Simulation summary

According to r2SCAN+D3(BJ), ordered Hf<sub>0.6</sub>Zr<sub>0.4</sub>S<sub>0.6</sub>Se<sub>1.4</sub> (P3m1) has a unit-cell edge length a of 3.728 Å and a unit-cell parameter c of 30.48 Å.